Computed values

crystal, symmetry, case, method, remark, eQV_zz/h for ⁶¹Ni [MHz]
monoclinic HfO2, P21/c, "Ni on Hf's site, charge +1, spin 1/2, about C1 symmetry, nucleus: Ni with 6 O at 1.84 to 2.06 Å, part of the defect, 1.95 Å from the atom with the most spin", r2SCAN on HSE06 geometries, "not checked against measurements; a lower, rearranged state exists; the ground state is unsure; the sign means little, as η is near 1", -11.4